Computed values

| Crystal | Symmetry | Functional | Result |
|---|---|---|---|
| Cs2MgCl4 | Pnma | r2SCAN+rVV10 | rms atomic displacement of cesium per Cartesian direction at 0 K 0.055 Å; rms atomic displacement of magnesium per Cartesian direction at 0 K 0.062 Å; rms atomic displacement of chlorine per Cartesian direction at 0 K 0.075 Å |
| LiSrBi | Pnma | r2SCAN+rVV10 | rms atomic displacement of lithium per Cartesian direction at 0 K 0.097 Å; rms atomic displacement of strontium per Cartesian direction at 0 K 0.046 Å; rms atomic displacement of bismuth per Cartesian direction at 0 K 0.036 Å |
| CuGaSeS | Cc | r2SCAN meta-GGA | rms atomic displacement of copper per Cartesian direction at 0 K 0.052 Å; rms atomic displacement of gallium per Cartesian direction at 0 K 0.043 Å; rms atomic displacement of selenium per Cartesian direction at 0 K 0.041 Å; rms atomic displacement of sulfur per Cartesian direction at 0 K 0.049 Å |
| PbGaO(BO3) | Pnma | r2SCAN meta-GGA | rms atomic displacement of lead per Cartesian direction at 0 K 0.033 Å; rms atomic displacement of gallium per Cartesian direction at 0 K 0.038 Å; rms atomic displacement of boron per Cartesian direction at 0 K 0.052 Å; rms atomic displacement of oxygen per Cartesian direction at 0 K 0.055 Å |
| Sr2SnSe3F2 | Pnma | r2SCAN meta-GGA | rms atomic displacement of strontium per Cartesian direction at 0 K 0.044 Å; rms atomic displacement of tin per Cartesian direction at 0 K 0.039 Å; rms atomic displacement of selenium per Cartesian direction at 0 K 0.047 Å; rms atomic displacement of fluorine per Cartesian direction at 0 K 0.066 Å |
| MgZnNiF6 | P-31c | r2SCAN+U | rms atomic displacement of magnesium per Cartesian direction at 0 K 0.050 Å; rms atomic displacement of zinc per Cartesian direction at 0 K 0.042 Å; rms atomic displacement of nickel per Cartesian direction at 0 K 0.040 Å; rms atomic displacement of fluorine per Cartesian direction at 0 K 0.059 Å |
| silicon monotelluride | Cmc21 | r2SCAN+rVV10 | rms atomic displacement of silicon per Cartesian direction at 0 K 0.052 Å; rms atomic displacement of tellurium per Cartesian direction at 0 K 0.043 Å |
| Ni2PtS6 | C2/m | r2SCAN+rVV10 | rms atomic displacement of nickel per Cartesian direction at 0 K 0.039 Å; rms atomic displacement of platinum per Cartesian direction at 0 K 0.029 Å; rms atomic displacement of sulfur per Cartesian direction at 0 K 0.048 Å |
| Cs2CuBr4 | Pnma | r2SCAN+rVV10 | rms atomic displacement of cesium per Cartesian direction at 0 K 0.055 Å; rms atomic displacement of copper per Cartesian direction at 0 K 0.053 Å; rms atomic displacement of bromine per Cartesian direction at 0 K 0.062 Å |
| sodium yttrium orthosilicate | Pnma | r2SCAN meta-GGA | rms atomic displacement of sodium per Cartesian direction at 0 K 0.063 Å; rms atomic displacement of yttrium per Cartesian direction at 0 K 0.035 Å; rms atomic displacement of silicon per Cartesian direction at 0 K 0.041 Å; rms atomic displacement of oxygen per Cartesian direction at 0 K 0.057 Å |
| Ca2RhZrO6 | P21/c | r2SCAN meta-GGA | rms atomic displacement of calcium per Cartesian direction at 0 K 0.049 Å; rms atomic displacement of rhodium per Cartesian direction at 0 K 0.028 Å; rms atomic displacement of zirconium per Cartesian direction at 0 K 0.032 Å; rms atomic displacement of oxygen per Cartesian direction at 0 K 0.057 Å |
| zinc-blende BP | F-43m | r2SCAN meta-GGA | rms atomic displacement of boron per Cartesian direction at 0 K 0.051 Å; rms atomic displacement of phosphorus per Cartesian direction at 0 K 0.039 Å |
| PdPS | Pbcn | r2SCAN+rVV10 | rms atomic displacement of palladium per Cartesian direction at 0 K 0.036 Å; rms atomic displacement of phosphorus per Cartesian direction at 0 K 0.045 Å; rms atomic displacement of sulfur per Cartesian direction at 0 K 0.048 Å |
| Mn2AlCr3Se8 | R-3m | r2SCAN meta-GGA | rms atomic displacement of manganese per Cartesian direction at 0 K 0.047 Å; rms atomic displacement of aluminum per Cartesian direction at 0 K 0.054 Å; rms atomic displacement of chromium per Cartesian direction at 0 K 0.042 Å; rms atomic displacement of selenium per Cartesian direction at 0 K 0.041 Å |
| half-Heusler LiCdAs | F-43m | r2SCAN meta-GGA | rms atomic displacement of lithium per Cartesian direction at 0 K 0.098 Å; rms atomic displacement of cadmium per Cartesian direction at 0 K 0.044 Å; rms atomic displacement of arsenic per Cartesian direction at 0 K 0.043 Å |
| La3AgSiSe7 | P63 | r2SCAN meta-GGA | rms atomic displacement of silver per Cartesian direction at 0 K 0.046 Å; rms atomic displacement of lanthanum per Cartesian direction at 0 K 0.038 Å; rms atomic displacement of silicon per Cartesian direction at 0 K 0.048 Å; rms atomic displacement of selenium per Cartesian direction at 0 K 0.043 Å |
| Ag2MnP2S6 | C2/c | r2SCAN+rVV10 | rms atomic displacement of silver per Cartesian direction at 0 K 0.057 Å; rms atomic displacement of manganese per Cartesian direction at 0 K 0.052 Å; rms atomic displacement of phosphorus per Cartesian direction at 0 K 0.047 Å; rms atomic displacement of sulfur per Cartesian direction at 0 K 0.054 Å |
| PrV2O6(IO3) | Pbcm | r2SCAN meta-GGA | rms atomic displacement of praseodymium per Cartesian direction at 0 K 0.033 Å; rms atomic displacement of vanadium per Cartesian direction at 0 K 0.038 Å; rms atomic displacement of iodine per Cartesian direction at 0 K 0.034 Å; rms atomic displacement of oxygen per Cartesian direction at 0 K 0.064 Å |
| stillwellite-type barium borophosphate | - | r2SCAN meta-GGA | rms atomic displacement of barium per Cartesian direction at 0 K 0.037 Å; rms atomic displacement of boron per Cartesian direction at 0 K 0.051 Å; rms atomic displacement of phosphorus per Cartesian direction at 0 K 0.041 Å; rms atomic displacement of oxygen per Cartesian direction at 0 K 0.059 Å |
| SnO(SeO3) | Ima2 | r2SCAN meta-GGA | rms atomic displacement of tin per Cartesian direction at 0 K 0.032 Å; rms atomic displacement of selenium per Cartesian direction at 0 K 0.039 Å; rms atomic displacement of oxygen per Cartesian direction at 0 K 0.065 Å |
| HfCuGe2 | P4/nmm | r2SCAN meta-GGA | rms atomic displacement of hafnium per Cartesian direction at 0 K 0.030 Å; rms atomic displacement of copper per Cartesian direction at 0 K 0.043 Å; rms atomic displacement of germanium per Cartesian direction at 0 K 0.039 Å |
| Sm3SbO7 | Cmcm | r2SCAN meta-GGA | rms atomic displacement of samarium per Cartesian direction at 0 K 0.033 Å; rms atomic displacement of antimony per Cartesian direction at 0 K 0.028 Å; rms atomic displacement of oxygen per Cartesian direction at 0 K 0.057 Å |
| Ba5Au2O8 | I4/mmm | r2SCAN meta-GGA | rms atomic displacement of barium per Cartesian direction at 0 K 0.039 Å; rms atomic displacement of gold per Cartesian direction at 0 K 0.030 Å; rms atomic displacement of oxygen per Cartesian direction at 0 K 0.060 Å |
| ZnBeTe2 | Pmn21 | r2SCAN+rVV10 | rms atomic displacement of zinc per Cartesian direction at 0 K 0.048 Å; rms atomic displacement of beryllium per Cartesian direction at 0 K 0.072 Å; rms atomic displacement of tellurium per Cartesian direction at 0 K 0.038 Å |